compound & symmetry & theory & result \\
\hline
YZrSb & I4/mmm, No. 139 & r2SCAN+rVV10 & atomic volume 25.1 Å^3/atom \\
Tb(CN₂)F & Cmcm, No. 63 & HSE06 & enthalpy of formation -1.73 eV atom⁻¹ \\